Simulation summary

ordered In₀.₅Ga₀.₅N (R3̄m), at 1.5 GPa by DFT (r2SCAN) => mean lattice thermal conductivity at 300 K 7.082 W/(m K), lattice thermal conductivity across the c axis at 300 K 6.534 W/(m K), lattice thermal conductivity along the c axis at 300 K 8.177 W/(m K), mean lattice thermal conductivity at 300 K with a single isotope of each element 7.098 W/(m K)
MnCr₂Se₄ (P1̄), -1% biaxial strain in the (001) plane by DFT (LDA) => largest spin moment on one atom 4.180 μB
MgAl₂GeO₆ (R3) by AM05 => volume 9.2 Å³/atom
LaGeS (P4/nmm) by DFT (r2SCAN) => volume 24.3 Å³/atom
NbZr₂CN₂ (Imm2) by DFT (r2SCAN) => density 7.336 g/cm³, mean distance to the nearest neighbour 2.247 Å, lattice constant a 3.230 Å, lattice constant b 4.559 Å, lattice constant c 9.694 Å, mean distance from the Nb site to its 6 nearest neighbours 2.279 Å
ScZrTi2P2 (I4mm) by PET-MAD-S 1.6 (machine-learned potential) => bulk modulus 124 GPa
Ca₃Cu₂Zn₂P₄ (P3̄m1), -1.5% uniaxial strain along [0001] by DFT-PBEsol => lowest optical phonon at the zone centre (negative if imaginary) 60.02 cm⁻¹
CuSiAsTe (R3m) by PBEsol+D3 (remark: doubtful: it includes the strain energy of another functional's geometry) => formation energy 0.03 eV/atom
ordered Ta₀.₅Nb₀.₅Pt (C2/m), +1.6% biaxial strain in the (001) plane by DFT (r2SCAN) => density of states within about 0.2 eV of the Fermi level 0.802 states/eV per atom, energy relative to the unstrained cell 12.04 meV/atom, mean in-plane stress, positive in tension 7.130 GPa
Pd₂HgCu₃ (P4/mmm) by DFT-PBEsol => formation energy -0.06 eV/atom
LaScGa₂ (P4/mmm), -1% uniaxial strain along [001] by optB88-vdW => density of states within about 0.2 eV of the Fermi level 0.629 states/eV per atom, mean Fermi velocity 3.654 10⁵ m/s, energy relative to the unstrained cell 0.662 meV/atom, uniaxial stress, positive in tension -0.804 GPa
SrNiAuGa (R3m) by BEEF-vdW => volume 22.5 Å³/atom
TaZr₂TiN₄ (Pmm2) by MS2 => volume 11.0 Å³/atom
Mo₂VSi₃ (Amm2) by DFT (r2SCAN) => density 6.609 g/cm³, mean distance to the nearest neighbour 2.605 Å, lattice constant a 4.491 Å, lattice constant b 4.537 Å, lattice constant c 8.066 Å, mean distance from the V site to its 10 nearest neighbours 2.639 Å
CaMgLuWO6 (Cm), on the lattice of CaMgScWO6 by SevenNet-0 (machine-learned potential) (remark: without LO-TO splitting) => highest zone-center phonon 808 cm-1
InHfIr₂ (I4/mmm) by PET-OMat-S (machine-learned potential) => highest zone-centre vibration of the computed cell 180.2 cm⁻¹